* CdBeSi2P4 (I-4, no. 82): r²SCAN orientationally averaged electronic relative permittivity εr,∞ 9.375, static refractive index n(0) averaged over directions 3.062
* ZnCdGeO4 (Imma, no. 74): GGA-PBEsol (remark: doubtful) orientationally averaged electronic relative permittivity εr,∞ 4.917, mean κ_lat (T = 300 K) 3.695 W/m-K, orientation-averaged phonon thermal conductivity at 300 K for isotopically pure material 3.722 W/m-K, static refractive index n(0) averaged over directions 2.217
* Pt2BrCl5I2 (Cm): r2SCAN+D3(BJ) (remark: doubtful) orientationally averaged electronic relative permittivity εr,∞ 7.650, static refractive index n(0) averaged over directions 2.766
* PbAgKF6 (P312, no. 149): GGA-PBEsol (remark: doubtful) orientationally averaged electronic relative permittivity εr,∞ 2.432, static refractive index n(0) averaged over directions 1.559
* Rb4SeSO6 (P3m1, no. 156): r2SCAN+D3(BJ) orientationally averaged electronic relative permittivity εr,∞ 2.518, static refractive index n(0) averaged over directions 1.587, birefringence n∥ − n⊥ relative to the optic axis -0.040
* Sr3BaCl4F4 (I4mm, no. 107): SG4 orientationally averaged electronic relative permittivity εr,∞ 2.731, static refractive index n(0) averaged over directions 1.653, birefringence n∥ − n⊥ relative to the optic axis -0.038
* ZnMgS2 (I-42d, no. 122), P = 2 GPa: r2SCAN+D3(BJ) orientationally averaged electronic relative permittivity εr,∞ 4.518, static refractive index n(0) averaged over directions 2.126, birefringence n∥ − n⊥ relative to the optic axis 0.015
* CdCaOSe (P63mc, no. 186): GGA-PBEsol (remark: doubtful) orientationally averaged electronic relative permittivity εr,∞ 5.896, static refractive index n(0) averaged over directions 2.428